How well do first-principles methods describe ThIrSi3 (I4mm)?

Band gap. Calculations give 0.00 eV with TASK, 0.00 eV with HSE06, 0.00 eV with r²SCAN+rVV10, 0.00 eV with r2SCAN, 0.00 eV with PBEsol, 0.00 eV with r²SCAN+D3(BJ)-ATM+SOC and 0.00 eV with HSEsol. Experiment gives 0 eV (tI10, a metal, no gap).

Superconducting temperature. Calculations give 2 K with r²SCAN, by Allen and Dynes formula, 1.9 K with r²SCAN, by McMillan's formula, 0.97 K with PBEsol+SOC, by Allen and Dynes formula, 0.95 K with PBEsol+SOC, by McMillan's formula, 0.78 K with PBEsol+SOC and 1.6 K with r2SCAN. Measurements give 1.75 K (tI10).